BiInMnZr6 [P-6] / DFT (PBEsol) / volume 21.1 Å^3/atom